{"formula": "La2RhPt3Si4", "sg": "C222", "case": "lanthanum-site scandium (Sc_La), substitution level 1/6", "xc": "DFT (PBEsol)", "lattice parameter a [Å]": 5.891, "unit cell dimension b [Å]": 5.924, "unit-cell parameter c [Å]": 9.949, "average distance from the dopant site to its 16 nearest neighbors [Å]": 3.189, "per-atom volume change ΔV/V_0 [%]": -1.667}
{"formula": "orthorhombic tin(II) sulfide", "sg": "Pnma", "case": "tin-site cobalt (Co_Sn), substitution level 1/16", "xc": "HSE06 hybrid DFT", "lattice parameter a [Å]": 11.38, "unit cell dimension b [Å]": 3.940, "unit-cell parameter c [Å]": 4.526, "average distance from the dopant site to its 3 nearest neighbors [Å]": 2.279, "per-atom volume change ΔV/V_0 [%]": 0.062}
{"formula": "LaPtAs", "sg": "P-6m2", "xc": "r2SCAN meta-GGA", "lattice parameter a [Å]": 4.365, "unit-cell parameter c [Å]": 4.102, "crystallographic density D_x [g/cm3]": 10.03, "average nearest-neighbour interatomic distance [Å]": 2.763, "minimum nearest-neighbour distance [Å]": 2.520}
{"formula": "In5Ga2P4As3", "sg": "Cm", "case": "phosphorus-site oxygen (O_P) (site 3 of 4), substitution level 1/12", "xc": "r2SCAN meta-GGA", "lattice parameter a [Å]": 7.144, "unit cell dimension b [Å]": 4.125, "unit-cell parameter c [Å]": 23.76, "average distance from the dopant site to its 4 nearest neighbors [Å]": 2.292, "per-atom volume change ΔV/V_0 [%]": -1.697}
{"formula": "Ti3Ni4Si4", "sg": "C2/m", "xc": "r2SCAN meta-GGA", "lattice parameter a [Å]": 7.285, "unit cell dimension b [Å]": 12.11, "unit-cell parameter c [Å]": 3.705}
{"formula": "ScInMnSe3", "sg": "Cmcm", "case": "indium-site mercury (Hg_In), substitution level 1/6", "xc": "DFT (PBEsol)", "remark": "not the ground state", "lattice parameter a [Å]": 3.836, "unit cell dimension b [Å]": 13.34, "unit-cell parameter c [Å]": 10.46, "average distance from the dopant site to its 10 nearest neighbors [Å]": 3.267, "per-atom volume change ΔV/V_0 [%]": -0.488}
{"formula": "TaMoC2", "sg": "P3", "case": "tantalum-site niobium (Nb_Ta) (site 1 of 3), substitution level 1/9", "xc": "r2SCAN meta-GGA", "lattice parameter a [Å]": 5.259, "unit-cell parameter c [Å]": 5.843, "average distance from the dopant site to its 6 nearest neighbors [Å]": 2.200, "per-atom volume change ΔV/V_0 [%]": 0.025}
{"formula": "ordered Mg0.5Hg0.5SnSe2", "sg": "P2/m", "xc": "r2SCAN meta-GGA", "lattice parameter a [Å]": 7.090, "unit cell dimension b [Å]": 4.105, "unit-cell parameter c [Å]": 7.266}
{"formula": "MgCd2Zn3Te6", "sg": "Pm", "case": "tellurium-site chlorine (Cl_Te) (site 3 of 6), substitution level 1/12", "xc": "r2SCAN meta-GGA", "lattice parameter a [Å]": 7.775, "unit cell dimension b [Å]": 4.485, "unit-cell parameter c [Å]": 10.98, "average distance from the dopant site to its 4 nearest neighbors [Å]": 2.996, "per-atom volume change ΔV/V_0 [%]": 0.990}
{"formula": "Pd3PtGe2", "sg": "C2/c", "case": "germanium-site antimony (Sb_Ge), substitution level 1/8", "xc": "DFT (PBEsol)", "lattice parameter a [Å]": 7.593, "unit cell dimension b [Å]": 12.69, "unit-cell parameter c [Å]": 5.449, "average distance from the dopant site to its 9 nearest neighbors [Å]": 2.769, "per-atom volume change ΔV/V_0 [%]": 1.246}
{"formula": "MoIr3O8", "sg": "R-3", "xc": "r2SCAN meta-GGA", "lattice parameter a [Å]": 6.951, "unit-cell parameter c [Å]": 8.526}
{"formula": "Sc4IrPt2Zn", "sg": "R-3m", "xc": "r2SCAN meta-GGA", "lattice parameter a [Å]": 4.623, "unit-cell parameter c [Å]": 22.76}
{"formula": "YRuPdSi2", "sg": "I-4m2", "xc": "r2SCAN meta-GGA", "lattice parameter a [Å]": 4.058, "unit-cell parameter c [Å]": 10.04}
{"formula": "ordered In0.25Al0.75P", "sg": "P-4m2", "case": "indium-site lead (Pb_In), substitution level 1/4", "xc": "r2SCAN meta-GGA", "lattice parameter a [Å]": 3.949, "unit-cell parameter c [Å]": 11.26, "average distance from the dopant site to its 4 nearest neighbors [Å]": 2.682, "per-atom volume change ΔV/V_0 [%]": 1.242}
{"formula": "Y2H2ClI3", "sg": "P3m1", "case": "Br substituting for Cl, 1 in 4", "xc": "r2SCAN+D3(BJ)", "lattice parameter a [Å]": 3.933, "unit-cell parameter c [Å]": 14.96, "average distance from the dopant site to its 6 nearest neighbors [Å]": 2.945, "per-atom volume change ΔV/V_0 [%]": 0.880}
{"formula": "GdFe2", "sg": "Fd-3m", "case": "iron-site manganese (Mn_Fe), substitution level 1/16", "xc": "DFT (PBEsol)", "lattice parameter a [Å]": 7.118, "average distance from the dopant site to its 6 nearest neighbors [Å]": 2.512, "per-atom volume change ΔV/V_0 [%]": -0.083}
{"formula": "ordered Cd0.5Zn0.5S0.75Te0.25", "sg": "P3m1", "case": "tellurium-site selenium (Se_Te) (next to 1 Cd and 3 Zn), substitution level 1/6", "xc": "r2SCAN meta-GGA", "lattice parameter a [Å]": 4.075, "unit-cell parameter c [Å]": 27.07, "average distance from the dopant site to its 4 nearest neighbors [Å]": 2.491, "per-atom volume change ΔV/V_0 [%]": -1.034}
{"formula": "ZrVO4F", "sg": "C2/m", "xc": "r2SCAN meta-GGA", "lattice parameter a [Å]": 9.010, "unit cell dimension b [Å]": 6.787, "unit-cell parameter c [Å]": 6.507}
{"formula": "In2Al2NP3", "sg": "P3m1", "xc": "r2SCAN meta-GGA", "lattice parameter a [Å]": 3.857, "unit-cell parameter c [Å]": 12.71, "crystallographic density D_x [g/cm3]": 3.962, "average nearest-neighbour interatomic distance [Å]": 2.305, "minimum nearest-neighbour distance [Å]": 2.169}
{"formula": "ordered Cs0.5Rb1.5CdSn", "sg": "Pm", "case": "cadmium-site indium (In_Cd), x_In = 25%", "xc": "r2SCAN meta-GGA", "lattice parameter a [Å]": 7.114, "unit cell dimension b [Å]": 6.616, "unit-cell parameter c [Å]": 7.546, "average distance from the dopant site to its 2 nearest neighbors [Å]": 2.779, "per-atom volume change ΔV/V_0 [%]": -0.847}
{"formula": "V4W3Cr", "sg": "P4/mmm", "xc": "r2SCAN meta-GGA", "lattice parameter a [Å]": 3.031, "unit-cell parameter c [Å]": 12.11}
{"formula": "Fe5Co2Ni", "sg": "Pm", "xc": "r2SCAN meta-GGA", "lattice parameter a [Å]": 2.458, "unit cell dimension b [Å]": 4.001, "unit-cell parameter c [Å]": 9.325}
{"formula": "La2MoO6", "sg": "P2_1/c", "xc": "HSE06 hybrid DFT", "lattice parameter a [Å]": 5.577, "unit cell dimension b [Å]": 6.203, "unit-cell parameter c [Å]": 9.212}
{"formula": "AuNbS3", "sg": "P2_1/m", "xc": "r2SCAN+D3(BJ)", "lattice parameter a [Å]": 7.464, "unit cell dimension b [Å]": 3.286, "unit-cell parameter c [Å]": 9.053}
{"formula": "terbium hexaboride", "sg": "Pm-3m", "case": "terbium-site lanthanum (La_Tb), substitution level 1/4", "xc": "DFT (PBEsol)", "lattice parameter a [Å]": 4.099, "average distance from the dopant site to its 24 nearest neighbors [Å]": 3.013, "per-atom volume change ΔV/V_0 [%]": 0.812}
{"formula": "Mn16Al15As", "sg": "Fm-3m", "xc": "r2SCAN meta-GGA", "lattice parameter a [Å]": 12.13}
{"formula": "zirconium orthosilicate", "sg": "I4_1/amd", "case": "zirconium-site hafnium (Hf_Zr), substitution level 1/8", "xc": "r2SCAN meta-GGA", "lattice parameter a [Å]": 6.618, "unit-cell parameter c [Å]": 5.987, "average distance from the dopant site to its 8 nearest neighbors [Å]": 2.194, "per-atom volume change ΔV/V_0 [%]": -0.193}
{"formula": "Li2BaAs2", "sg": "I4/mmm", "xc": "DFT (PBEsol)", "lattice parameter a [Å]": 4.511, "unit-cell parameter c [Å]": 10.62, "crystallographic density D_x [g/cm3]": 4.628, "average nearest-neighbour interatomic distance [Å]": 2.757, "As–neighbour distance averaged over the 5 closest atoms [Å]": 2.625}
{"formula": "Pb2As3O6Br", "sg": "P2_1/m", "case": "arsenic-site silicon (Si_As) (site 1 of 3), substitution level 1/12", "xc": "HSE06 hybrid DFT", "lattice parameter a [Å]": 8.462, "unit cell dimension b [Å]": 5.383, "unit-cell parameter c [Å]": 10.78, "average distance from the dopant site to its 3 nearest neighbors [Å]": 1.612, "per-atom volume change ΔV/V_0 [%]": -1.236}
{"formula": "Pd6SnBi2", "sg": "Cm", "case": "tin-site antimony (Sb_Sn), substitution level 1/4", "xc": "r2SCAN meta-GGA", "lattice parameter a [Å]": 5.716, "unit cell dimension b [Å]": 5.718, "unit-cell parameter c [Å]": 11.03, "average distance from the dopant site to its 12 nearest neighbors [Å]": 2.836, "per-atom volume change ΔV/V_0 [%]": 0.078}
{"formula": "MgScZr", "case": "(100) slab, approximately 8 Å thick", "xc": "DFT (PBEsol)", "lattice parameter a [Å]": 3.205, "unit cell dimension b [Å]": 13.20, "average nearest-neighbour interatomic distance [Å]": 3.034, "geometric thickness (center to center of the outermost atoms) [Å]": 6.494}
{"formula": "In6GaAs3Sb4", "sg": "P1", "xc": "r2SCAN meta-GGA", "lattice parameter a [Å]": 4.454, "unit cell dimension b [Å]": 9.969, "unit-cell parameter c [Å]": 10.91}